First-principles data

α-magnesium sulphate, under uniaxial strain of -2.25% in the [010] direction
functional: LDA
hole eff. mass (directional harmonic avg.): 1.914 m_e

SnZn₂SiO₆ (space group R3), (0001) in-plane biaxial strain of +2.4%
functional: PW91
hole eff. mass (directional harmonic avg.): 2.891 m_e

Zn₄MgS₅ (space group R3m)
functional: PBE
hole eff. mass (directional harmonic avg.): 0.474 m_e

Ge₂N₂O (space group Cmc2₁), under uniaxial strain of +2.4% in the [001] direction
functional: PBE
hole eff. mass (directional harmonic avg.): 1.570 m_e
strain energy: 5.578 meV per atom
uniaxial stress (tension positive): 5.426 GPa

GeBi2Te4 (space group R-3m)
functional: r²SCAN
hole eff. mass (directional harmonic avg.): 0.091 m_e

Hf₂BaCaO₆ (space group Amm2)
functional: mBJ
remark: doubtful
hole eff. mass (directional harmonic avg.): 2.333 m_e

anti-K2NiF4-type Ca₄P₂O, (110) in-plane biaxial strain of +0.75%
functional: rev-vdW-DF2
hole eff. mass (directional harmonic avg.): 0.405 m_e
strain energy: 1.021 meV per atom
mean in-plane stress (negative in compression): 0.995 GPa

AlGa₂In₃N₆ (space group Cm)
functional: r²SCAN
hole eff. mass (directional harmonic avg.): 0.360 m_e

InB7N8 (space group Cmm2), at 8 GPa
functional: r2SCAN+rVV10
remark: doubtful
hole eff. mass (directional harmonic avg.): 0.699 m_e

Cd₂SSe (space group P3m1)
functional: PBE
hole eff. mass (directional harmonic avg.): 0.246 m_e

KBBF (Be₂KBO₃F₂), (0001) in-plane biaxial strain of -2.25%
functional: PBE
remark: doubtful
hole eff. mass (directional harmonic avg.): 1.997 m_e

InGa₂P₃ (space group P3m1), (0001) in-plane biaxial strain of -2.25%
functional: optB88-vdW
hole eff. mass (directional harmonic avg.): 0.217 m_e

monoclinic hafnium dioxide (space group P2₁/c), +3% biaxial (100) strain at constant perpendicular cell length
functional: PBE
remark: doubtful
hole eff. mass (directional harmonic avg.): 3.867 m_e

TaCo₃Li₂O₈ (space group R3̄m), under uniaxial strain of +2% in the [0001] direction
functional: PBEsol
hole eff. mass (directional harmonic avg.): 2.411 m_e
strain energy: 2.221 meV per atom
uniaxial stress (tension positive): 4.025 GPa

ZrAl₂SrO₆ (space group P4/mmm), at 6 GPa
functional: r²SCAN
hole eff. mass (directional harmonic avg.): 0.805 m_e

α-GaPO4 (space group P3121), +2% biaxial strain in the (0001) plane
functional: RPBE
remark: doubtful
hole eff. mass (directional harmonic avg.): 5.023 m_e

ScAuF₄ (space group Cmmm)
functional: r2SCAN+D3(BJ)-ATM
remark: doubtful
hole eff. mass (directional harmonic avg.): 2.325 m_e

Al₂GaInSb₄ (space group P4̄m2), under uniaxial strain of +2% in the [110] direction
functional: PBE+D3(BJ)
remark: doubtful: the gap is so narrow that the bands may be inverted
hole eff. mass (directional harmonic avg.): 0.045 m_e

Al₅P₃Sb₂ (space group R3m)
functional: r²SCAN
hole eff. mass (directional harmonic avg.): 0.297 m_e

Mo₃CrO₁₂ (space group Pm), uniaxially strained by +1% along [010], zero transverse strain
functional: rVV10
hole eff. mass (directional harmonic avg.): 1.889 m_e
strain energy: 0.881 meV per atom
uniaxial stress (tension positive): 2.190 GPa

Hf₂PbBaO₆ (space group P4/mmm)
functional: r²SCAN
remark: doubtful
hole eff. mass (directional harmonic avg.): 0.595 m_e

W2MoO9 (space group P-3m1), -1.2% biaxial strain in the (11-20) plane
functional: r²SCAN
remark: doubtful
hole eff. mass (directional harmonic avg.): 1.679 m_e

AlGaP₂ (space group P3m1), under uniaxial strain of +1.5% in the [112̄0] direction
functional: PBE
hole eff. mass (directional harmonic avg.): 0.309 m_e
strain energy: 1.783 meV per atom
uniaxial stress (tension positive): 1.873 GPa

Ga₂InAlO₆ (space group P3̄m1)
functional: PBEsol
hole eff. mass (directional harmonic avg.): 1.638 m_e